First-principles data

formula	case	method	remark	mixing energy relative to isostructural SnCdO2 and SnMgO2 sheets [meV/atom]
Sn2MgCdO4	freestanding sheet	GGA-PBEsol	doubtful: the cell and its end members may not have kept one structure	2.937
Sn4MgCd3O8	sheet	MACE-MPA-0+D3(BJ) (machine-learned potential)	doubtful: the cell and its end members may not have kept one structure	-2.263